Simulation summary

We ran r²SCAN on YHf3 (space group #194) and found that its average Bader volume of Y is 17.4 Å3 and its average Bader volume of Hf is 26.8 Å3. When NaSr3CoO6 (space group #167) is calculated with r2SCAN+U, the average Bader volume of Na is 7.8 Å3, the average Bader volume of Sr is 16.2 Å3, the average Bader volume of Co is 6.6 Å3 and the average Bader volume of O is 14.1 Å3. We ran r²SCAN on tetragonal germanium arsenide and found that its average Bader volume of Ge is 18.0 Å3 and its average Bader volume of As is 22.7 Å3. When Sc6Pd5 (space group #65) is calculated with r²SCAN, the average Bader volume of Sc is 11.9 Å3 and the average Bader volume of Pd is 27.7 Å3. When MgZnTe2 (space group #62) is calculated with r2SCAN+rVV10, the average Bader volume of Mg is 7.8 Å3, the average Bader volume of Zn is 17.4 Å3 and the average Bader volume of Te is 52.9 Å3. When FrGdGeS4 (space group #19) is calculated with r2SCAN+rVV10, the average Bader volume of Fr is 42.9 Å3, the average Bader volume of Gd is 16.9 Å3, the average Bader volume of Ge is 12.1 Å3 and the average Bader volume of S is 31.0 Å3. We ran r²SCAN on K2Cu3US5 (space group Cmcm) and found that its average Bader volume of K is 20.9 Å3, its average Bader volume of Cu is 12.9 Å3, its average Bader volume of U is 18.5 Å3 and its average Bader volume of S is 28.3 Å3. When Pd5Sn3 (space group #65) is calculated with r²SCAN, the average Bader volume of Pd is 17.3 Å3 and the average Bader volume of Sn is 16.9 Å3. We ran r2SCAN+rVV10 on C7H17Br2MnNO4 (space group #4) and found that its average Bader volume of N is 10.4 Å3, its average Bader volume of H is 5.6 Å3, its average Bader volume of Mn is 10.7 Å3, its average Bader volume of C is 8.0 Å3, its average Bader volume of O is 14.4 Å3 and its average Bader volume of Br is 38.6 Å3. We ran r2SCAN+U on Rb3CuPd2F9 (space group #12) and found that its average Bader volume of Rb is 23.1 Å3, its average Bader volume of Cu is 8.8 Å3, its average Bader volume of Pd is 14.1 Å3 and its average Bader volume of F is 13.5 Å3. When MgPd2In (space group #225) is calculated with r²SCAN, the average Bader volume of Mg is 5.6 Å3, the average Bader volume of Pd is 21.7 Å3 and the average Bader volume of In is 17.3 Å3. We ran r2SCAN+rVV10 on Sr3LaBi3 (space group #198) and found that its average Bader volume of Sr is 21.7 Å3, its average Bader volume of La is 27.0 Å3 and its average Bader volume of Bi is 53.6 Å3. We ran r²SCAN on AgRuO3 (space group #148) and found that its average Bader volume of Ag is 17.2 Å3, its average Bader volume of Ru is 10.1 Å3 and its average Bader volume of O is 12.0 Å3. When LaSc2Ag (space group P4/mmm) is calculated with r²SCAN, the average Bader volume of La is 35.1 Å3, the average Bader volume of Sc is 17.3 Å3 and the average Bader volume of Ag is 31.5 Å3. When Mg3ZnGa (space group #1) is calculated with r²SCAN, the average Bader volume of Mg is 8.2 Å3, the average Bader volume of Zn is 34.4 Å3 and the average Bader volume of Ga is 37.8 Å3. We ran r²SCAN on Zr3PdPt2ZnGa2 (space group Amm2) and found that its average Bader volume of Zr is 13.7 Å3, its average Bader volume of Pd is 20.1 Å3, its average Bader volume of Pt is 24.4 Å3, its average Bader volume of Zn is 15.0 Å3 and its average Bader volume of Ga is 15.9 Å3.